| Formula | Space group | Method | Result |
|---|---|---|---|
| tetragonal Te4 V2 Zn1 | I4₁/amd, #141 | r2SCAN+rVV10 | resistivity times mean free path along worst axis 193 ×10⁻¹⁶ Ω m²; spin polarisation of current 23 % |
| orthorhombic Al2 Sc2 Y1 | Cmcm, #63 | r²SCAN | nearest neighbours (Sc–Al) 2.91 Å; nearest neighbours (Y–Al) 3.04 Å |
| orthorhombic Cu4 Ge3 O12 Si1 | Pmm2, #25 | r2SCAN+rVV10 | bulk modulus 62 GPa |
| monoclinic Pu2 Se6 Tl3 Y1 | C2/m, #12 | r2SCAN+rVV10 | mean Bader basin volume (Tl) 31.0 Å³; mean Bader basin volume (Y) 15.4 Å³; mean Bader basin volume (Pu) 21.6 Å³; mean Bader basin volume (Se) 33.6 Å³ |